LAK ΔSCF on r²SCAN geometries gives an O atom (neighbours Zn at 1.93 Å (which has 3 O), Zn at 2.02 Å (4 O), In at 2.10 Å (5 O), In at 2.25 Å (6 O); 2.25 Å from the defect) at an O vacancy (charge +2; the missing O was bonded to 1 In and 3 Zn; nearest metals Zn at 1.9 Å, Zn at 2.1 Å, In at 2.6 Å, Zn at 2.9 Å and Ga at 3.3 Å) in a-InGaZnO4 cooled at a rate of 270 × 10¹² K/s (remark: not checked against measurements; a learned potential made the glass; includes a lasting rearrangement of the glass; without the cell's charged background, about 0.2 eV higher per unit of positive charge) an O 1s chemical shift in binding energy, referenced to the average of all O sites in the defect-free film of 0.39 eV.
r²SCAN ΔSCF gives a complex of interstitial hydrogen and silicon-site aluminum (H_i–Al_Si) in α-quartz silicon(IV) oxide (P3_221) (charge 0, atom: O with 1 H at 0.98 Å, 1 Si at 1.69 Å and 1 Al at 1.89 Å, 1.0 Å from the defect) (remark: such values missed their lab check) an O 1s core-level binding energy shift from the defect-free crystal of 2.04 eV, an initial-state O 1s binding-energy shift with respect to the pristine crystal of 1.79 eV and a core-hole screening component of the oxygen 1s XPS chemical shift vs. the defect-free crystal of 0.25 eV.
HSE06 ΔSCF on r²SCAN+rVV10 geometries gives an O atom (bonded to H and O; donating an H bond to O) of intact adsorbed H2O2 on (-111)-oriented monoclinic HfO2 after surface hydroxylation (2.3 × 10¹⁴ terminal and 2.3 × 10¹⁴ bridging OH groups/cm²) (adsorbed at a surface density of 0.76 × 10¹⁴ per cm²) (remark: not checked against measurements; less sure, as electrons probably drifted into a level that the hole pulls down) an O 1s BE shift (ref. O bound to H and O in H2O2 gas) of -2.23 eV.